Computed values

Ba₃Ti₂VO₈ in P3̄m1 was studied in HSE06 hybrid DFT, where its maximum magnitude of the atomic-sphere moment μ(V) equals 2.20 Bohr magnetons.
Within HSE06 hybrid DFT, SrCa₇Mn₇TiO₂₃ in P1 is found to have a maximum magnitude of the atomic-sphere moment μ(Mn) of 3.21 Bohr magnetons.
CuMnVO4 in Cmcm was studied in HSE06 hybrid DFT, where its maximum magnitude of the atomic-sphere moment μ(Mn) equals 4.24 Bohr magnetons.
Within HSE06 hybrid DFT, TlCoCl₃ in Pbca is found to have a maximum magnitude of the atomic-sphere moment μ(Co) of 2.67 Bohr magnetons.
Within HSE06 hybrid DFT, Ag₄HgCl₈ in P1̄ is found to have a maximum magnitude of the atomic-sphere moment μ(Ag) of 0.41 Bohr magnetons and a maximum magnitude of the atomic-sphere moment μ(Cl) of 0.25 Bohr magnetons.
Within HSE06 hybrid DFT, Ba₂CuMgV₂F₁₄ in C2/c is found to have a maximum magnitude of the atomic-sphere moment μ(V) of 1.51 Bohr magnetons and a maximum magnitude of the atomic-sphere moment μ(Cu) of 0.82 Bohr magnetons.
CaVF₅ in C2/c was studied in HSE06 hybrid DFT, where its maximum magnitude of the atomic-sphere moment μ(V) equals 1.51 Bohr magnetons.
Within HSE06 hybrid DFT, Na₉FeMo₆O₂₄ in R3̄ is found to have a maximum magnitude of the atomic-sphere moment μ(Fe) of 4.07 Bohr magnetons.
Within HSE06 hybrid DFT, BiNiIrO₆ in P4₂nm is found to have a maximum magnitude of the atomic-sphere moment μ(Ni) of 1.70 Bohr magnetons, a maximum magnitude of the atomic-sphere moment μ(Ir) of 0.86 Bohr magnetons and a maximum magnitude of the atomic-sphere moment μ(O) of 0.15 Bohr magnetons.
Cs3Re2SF10 in I4/mmm was studied in HSE06 hybrid DFT, where its maximum magnitude of the atomic-sphere moment μ(Re) equals 1.08 Bohr magnetons and its maximum magnitude of the atomic-sphere moment μ(S) equals 0.12 Bohr magnetons.
CuC10N4H4S4Cl2 in P-1 was studied in HSE06 hybrid DFT, where its maximum magnitude of the atomic-sphere moment μ(Cu) equals 0.69 Bohr magnetons.
Within HSE06 hybrid DFT, NiRuAs₄ in P2/m is found to have a maximum magnitude of the atomic-sphere moment μ(Ru) of 0.41 Bohr magnetons.